Calculated properties

| Formula | Symmetry | Method | Result |
|---|---|---|---|
| MgTeCl6 | C2/m | r²SCAN+rVV10 | effective hole mass for density of states calculations 4.2 m_0; effective density of states in the valence band at 300 K 2.1e+20 cm^-3; energy separation ΔE to the next valence band 0.62 eV |
| YCo12B6 | #166 | r2SCAN | ρλ along the worst axis 17.4 ×10⁻¹⁶ Ω m²; spin polarization of the current 55 % |
| C6H5Ag2BrO5S | #14 | r²SCAN+rVV10 | average QTAIM atomic volume of Ag 20.5 Å³; average QTAIM atomic volume of H 3.9 Å³; average QTAIM atomic volume of C 9.2 Å³; average QTAIM atomic volume of O 15.8 Å³; average QTAIM atomic volume of S 5.2 Å³; average QTAIM atomic volume of Br 29.1 Å³ |
| Cs3Re3S4I4 | #225 | r²SCAN+rVV10 | mean net atomic charge of Cs from Bader analysis 0.84 e; mean net atomic charge of Re from Bader analysis 0.93 e; mean net atomic charge of S from Bader analysis -0.75 e; mean net atomic charge of I from Bader analysis -0.58 e |